With DFT-r2SCAN, we obtain for ScCoNiP₂ (space group I4̄m2) a (ρλ)_max (worst transport axis) of 38.7 ×10⁻¹⁶ Ω m².
Calculations on Pr2Re3Si5 (space group P4/mnc) with DFT-r2SCAN yield a (ρλ)_max (worst transport axis) of 86.9 ×10⁻¹⁶ Ω m².
Calculations on Sc₃In₂Al (space group P4/mmm) with DFT-r2SCAN yield a (ρλ)_max (worst transport axis) of 30.2 ×10⁻¹⁶ Ω m².
With DFT-r2SCAN, we obtain for Zr₂AlSi (space group Pmmn) a (ρλ)_max (worst transport axis) of 29.5 ×10⁻¹⁶ Ω m².
Calculations on Pt7Ga2Sn (space group I4/mmm) with DFT-r2SCAN yield a (ρλ)_max (worst transport axis) of 37.7 ×10⁻¹⁶ Ω m².
Calculations on Y₂AlGe₃ (space group Pnma) with DFT-r2SCAN yield a (ρλ)_max (worst transport axis) of 56.4 ×10⁻¹⁶ Ω m².
With DFT-r2SCAN, we obtain for Y₄AgZn₃ (space group P4/mmm) a (ρλ)_max (worst transport axis) of 17.3 ×10⁻¹⁶ Ω m².
Calculations on Sc3Mg2In (space group P-3m1) with DFT-r2SCAN yield a (ρλ)_max (worst transport axis) of 21.7 ×10⁻¹⁶ Ω m².
With DFT-r2SCAN, we obtain for La₃IrGa₃Ge₂ (space group P6̄2m) a (ρλ)_max (worst transport axis) of 48.7 ×10⁻¹⁶ Ω m².
Calculations on Fe₅Co₃ (space group P2/m) with DFT-r2SCAN yield a (ρλ)_max (worst transport axis) of 10.7 ×10⁻¹⁶ Ω m² and a charge-current spin polarization Pj of 74 %.
With DFT-r2SCAN, we obtain for RhIrZn₂ (space group Cm) a (ρλ)_max (worst transport axis) of 25.4 ×10⁻¹⁶ Ω m².
Calculations on Sc₅ZrPt₄ (space group P4/mmm) with DFT-r2SCAN yield a (ρλ)_max (worst transport axis) of 24.6 ×10⁻¹⁶ Ω m².
With DFT-r2SCAN, we obtain for Rh₄In₃Al (space group P4/mmm) a (ρλ)_max (worst transport axis) of 20.1 ×10⁻¹⁶ Ω m².
Calculations on Zr₂PdZn (space group P4/mmm) with DFT-r2SCAN yield a (ρλ)_max (worst transport axis) of 13.6 ×10⁻¹⁶ Ω m².
With DFT-r2SCAN, we obtain for YbAuSn (space group Imm2) a (ρλ)_max (worst transport axis) of 52.7 ×10⁻¹⁶ Ω m².
With DFT-r2SCAN, we obtain for Sr₄CuAu₃ (space group Pmm2) a (ρλ)_max (worst transport axis) of 30.6 ×10⁻¹⁶ Ω m².